First-principles data

CaGa₂P₂ [P6₃/mmc] by r²SCAN → formation energy -0.81 eV atom⁻¹
Al₃Hf₂Li [R3̄m] by r²SCAN → shear modulus 86 GPa, Young's modulus E 204 GPa
CuK₂P [Cmcm] by the study of doping limits (r²SCAN+rVV10, against HSE06's band edges) → E_C − E_F at the n-type doping limit 0.11 eV, VBM-referenced Fermi energy at the hole-doping limit -0.75 eV, min(n-type doping limit below CBM, p-type doping limit above VBM) -0.75 eV
CdGaSbSe (100) surface [Pca2₁] by r²SCAN+rVV10 → surface energy 0.49 J m⁻²
Ga₂PdZr (130) surface [Cmcm] by r²SCAN → work function φ 4.09 eV
orthorhombic perovskite sodium antimonate by HSE → computed smallest valence-to-conduction band separation at the same k-point 3.12 eV, bandgap calculated with spin–orbit coupling (SOC) 3.13 eV [experiment: NaSbO3 (ilmenite, R-3): band gap = 3.6 eV]
Cu₁₆N₃₂P₁₅Sb [I4̄] by r²SCANh → bandgap calculated with spin–orbit coupling (SOC) 2.64 eV, mass density 5.46 g/cc, formation energy ΔE_cp relative to the most competing phases 47 meV/atom
CuInSiTe₄ [I4̄], neutral Cu-site vacancy (V_Cu), Cu-rich by r²SCAN+rVV10 → formation energy 0.53 eV
Hf₄N₅Na (105) surface [Immm] by r²SCAN → work function φ 2.05 eV
NSb₂Zr₆ (203̄) surface [C2/m] by r²SCAN → surface energy 1.72 J m⁻²
anti-K2NiF4-type Ca₄OP₂ by HSE → p-type Fermi surface complexity factor calculated with the HSE06 hybrid functional 1.2, smallest principal hole effective mass (HSE06) 0.60 mₑ, maximum effective mass of holes over all directions with the HSE06 hybrid functional 1.10 mₑ, minimum vertical separation between the two highest valence bands near the VBM (HSE06) 0.01 eV, assured valence-band Fermi surface complexity factor N_v*K* from HSE06 1.2, assured hole density-of-states effective mass (HSE06) 0.98 mₑ
Mn₇Ti₅ [P3̄m1] by r²SCAN → degree of elongation of the equilibrium particle shape 1.08, flatness of the equilibrium crystal shape 1, proportion of the equilibrium particle surface occupied by the dominant facet type 42 %, Wulff-shape surface energy Σγ_hkl A_hkl/ΣA_hkl 2.011 J m⁻², E_form (5 nm NP) 0.127 eV atom⁻¹, sphericity of the equilibrium crystal shape 0.97
Mg₂N₃Nb [C2/c] by HSE → computed smallest valence-to-conduction band separation at the same k-point 3.09 eV, bandgap calculated with spin–orbit coupling (SOC) 2.38 eV, mass density 4.17 g/cc, formation energy ΔE_cp relative to the most competing phases -131 meV/atom
Al₇Ti₆ [R3̄m] by GGA-PBEsol → magnetic moment 0.00 μ_B/atom
Ruddlesden-Popper barium orthostannate by r²SCAN+rVV10, harmonic → r2SCAN frequency of the lowest optical mode at Γ (negative values denote imaginary frequencies) 94 cm^-1, highest optical phonon frequency at the Gamma point calculated with r2SCAN without LO/TO splitting 623 cm^-1, r2SCAN frequency of the softest cell-doubling mode (imaginary shown as negative) 48 cm^-1, frequency of the leading phonon instability in r²SCAN (negative, 0 if no mode is unstable) 0 cm^-1, phonon cutoff frequency from r2SCAN 724 cm^-1, average phonon frequency ⟨ω⟩ calculated with r2SCAN 269 cm^-1
In8Rh(PF6)7F6 [P1], (01-1) surface by r²SCAN (remark: perhaps lowered by a distortion) → surface energy 0.15 J m⁻²